DFT results

| Crystal | Space group | System | Functional | Remark | Workfunction [eV] |
|---|---|---|---|---|---|
| CuY2Se | Cmcm | (100) facet, 15.4 Å film | GGA-PBEsol | - | 2.94 |
| BaZn2 | Imma | (110) surface, 10.5 Å film | GGA-PBEsol | - | 2.78 |
| Sn2NiMg | Cmmm | (100) facet, 11.5 Å film | r²SCAN+rVV10 | - | 4.21 |
| Ti3Zn2O | P4132 | (001) surface, 5.1 Å film | WC | - | 3.15 |
| Hf4Se | - | film, in (100) orientation,, about 8 Å thick | HSE12s | doubtful: this k-mesh is coarse for a metal | 3.27 |
| TaLaSi3 | - | film, in (11-20) orientation,, about 9 Å thick (on the ordered crystal's own axes) | HSE | - | 4.35 |
| NbPtGe | Pnma | (001) surface, 11.2 Å film | optB88-vdW | - | 4.60 |
| Zn4Pt2Ba | P42/mnm | (100) facet, 3.9 Å film | LDA | - | 3.83 |